Calculated properties

Calculations on BaY3Ru [P63/mmc] with optB88-vdW yield a D(E) averaged from about 0.4 eV below to about 0.4 eV above EF of 0.999 states/eV per atom.
With HSE06 hybrid DFT, we obtain for gold tin antimonide (Au3Sn2Sb) [C2/c, #15] a D(E) averaged from about 0.4 eV below to about 0.4 eV above EF of 0.337 states/eV per atom.
Calculations on Zr6CN [P-31c, #163] with WC yield a D(E) averaged from about 0.4 eV below to about 0.4 eV above EF of 0.907 states/eV per atom.
Calculations on a substitutional Cd impurity at the In site in InSn3 intermetallic [I4/mmm, #139] (site fraction 1/9) with r2SCAN meta-GGA yield a D(E) averaged from about 0.4 eV below to about 0.4 eV above EF of 0.503 states/eV per atom.
Calculations on Hf3ZrIn4N8 [I4mm] with r²SCAN+SOC yield a D(E) averaged from about 0.4 eV below to about 0.4 eV above EF of 0.169 states/eV per atom.
Calculations on Al substituting for Sn in In4Sn [C2/m] (1 in 6) with r2SCAN meta-GGA yield a D(E) averaged from about 0.4 eV below to about 0.4 eV above EF of 0.417 states/eV per atom.
With DFT (PBEsol), we obtain for a neutral Cr antisite on the Zr site (site 3 of 3) in zirconium chromium nitride (Zr6CrN7) [R-3m, #166] (42-atom host supercell) (remark: doubtful: it relaxed to a cell whose proportions differ from the given one's by over 8%) a D(E) averaged from about 0.4 eV below to about 0.4 eV above EF of 0.339 states/eV per atom, a spin polarization near the Fermi level of -4.15 %, a net spin magnetic moment per cell of 8.394 μB and a maximum site-projected spin moment of 2.139 μB.
With HSE06 hybrid DFT, we obtain for a neutral P-on-Ge antisite in Ti4GeC2P [P-6m2] (32-atom cell) a D(E) averaged from about 0.4 eV below to about 0.4 eV above EF of 0.328 states/eV per atom.
Calculations on a substitutional Ir impurity at the Co site (site 3 of 5) in RuCo intermetallic [P3m1, #156] (6.67% Ir doping) with DFT (PBEsol) yield a D(E) averaged from about 0.4 eV below to about 0.4 eV above EF of 1.109 states/eV per atom, a spin polarization near the Fermi level of -4.78 %, a net spin magnetic moment per cell of 16.45 μB and a maximum site-projected spin moment of 1.462 μB.
Calculations on a neutral vacant Ta site (8-fold site) in TaRu2RhAl2 intermetallic [P4mm, #99] (48-atom host supercell) with r2SCAN meta-GGA yield a D(E) averaged from about 0.4 eV below to about 0.4 eV above EF of 0.634 states/eV per atom.
With r2SCAN meta-GGA, we obtain for copper tin bismuth telluride (CuSnBiTe3) [P21/m, #11] a D(E) averaged from about 0.4 eV below to about 0.4 eV above EF of 0.224 states/eV per atom.
With DFT-LDA, we obtain for Ti3MoAl2 intermetallic [P-3m1, #164] a D(E) averaged from about 0.4 eV below to about 0.4 eV above EF of 0.597 states/eV per atom.
With r2SCAN meta-GGA, we obtain for Ti8In19Hg intermetallic [Cmmm, #65] (remark: doubtful: the average over energy may be far from the value at the Fermi level itself, and can even change the other way) a D(E) averaged from about 0.4 eV below to about 0.4 eV above EF of 0.657 states/eV per atom.
With r2SCAN meta-GGA, we obtain for lanthanum silver silicide (La2AgSi3) [Fmmm, #69] a D(E) averaged from about 0.4 eV below to about 0.4 eV above EF of 0.385 states/eV per atom.
With rVV10, we obtain for Te substituting for Se (site 6 of 7) in Ti2Pt2SSe7 [P3m1] (1 in 21) a D(E) averaged from about 0.4 eV below to about 0.4 eV above EF of 0.408 states/eV per atom.
With TM, we obtain for a substitutional Hg impurity at the Ga site in L12 GaFe3 [Pm-3m, #221] (site fraction 1/8) (remark: doubtful) a D(E) averaged from about 0.4 eV below to about 0.4 eV above EF of 1.130 states/eV per atom, a spin polarization near the Fermi level of -2.62 %, a net spin magnetic moment per cell of 3.182 μB and a maximum site-projected spin moment of 2.403 μB.
Calculations on Co2AgAl4 intermetallic [R3m, #160] with DFT-LDA yield a D(E) averaged from about 0.4 eV below to about 0.4 eV above EF of 0.722 states/eV per atom, a spin polarization near the Fermi level of -18.63 % and a maximum site-projected spin moment of 0.574 μB.
With DFT (PBEsol), we obtain for V2Ir9Ni intermetallic [P4/mmm, #123] a D(E) averaged from about 0.4 eV below to about 0.4 eV above EF of 0.878 states/eV per atom.
With HSE06 hybrid DFT, we obtain for MoIr6Ga intermetallic [P4/mmm, #123] a D(E) averaged from about 0.4 eV below to about 0.4 eV above EF of 0.416 states/eV per atom, an isotropic shear modulus μ (Hill approximation) of 195.6 GPa, a polycrystalline Young's modulus (Hill) of 493.0 GPa, an elastic stiffness coefficient c11 of 636.6 GPa, an elastic stiffness coefficient c12 of 143.4 GPa and an elastic stiffness coefficient c13 of 238.0 GPa.
With DFT (PBEsol), we obtain for Mn substituting for Nb (8-fold site) in Nb5Si3 [P63/mcm] (1 in 20) a D(E) averaged from about 0.4 eV below to about 0.4 eV above EF of 0.742 states/eV per atom, a spin polarization near the Fermi level of 2.19 %, a net spin magnetic moment per cell of 0.935 μB and a maximum site-projected spin moment of 0.957 μB.
Calculations on a substitutional Pt impurity at the Ir site in IrCoCu2Al6 intermetallic [P3m1, #156] (site fraction 1/4) with HSE06 hybrid DFT yield a D(E) averaged from about 0.4 eV below to about 0.4 eV above EF of 0.191 states/eV per atom.
Calculations on Sc4FeGa3 intermetallic [P4/mmm, #123] with r²SCAN+rVV10 yield a D(E) averaged from about 0.4 eV below to about 0.4 eV above EF of 0.365 states/eV per atom.
With r²SCAN+SOC, we obtain for a neutral Mo antisite on the Ta site (next to 1 Mo, 2 Ta and 5 W) in Ta2W4Mo intermetallic [Cm, #8] (28-atom host supercell) a D(E) averaged from about 0.4 eV below to about 0.4 eV above EF of 0.395 states/eV per atom.
With DFT (PBEsol), we obtain for magnesium copper oxide (MgCu3O4) [Cmmm, #65] a D(E) averaged from about 0.4 eV below to about 0.4 eV above EF of 0.475 states/eV per atom, a spin polarization near the Fermi level of -4.19 % and a maximum site-projected spin moment of 0.611 μB.